Simulation summary

Sn on Zn's site near the interface of amorphous Al2O3 on ZnO(11-20) (2.3 Å into the ZnO from interface 1) was studied in r2SCAN meta-GGA (remark: one site in one model; shallow levels aren't counted), where its charge state with the lowest formation energy at every Fermi level in the ZnO gap equals 2 e.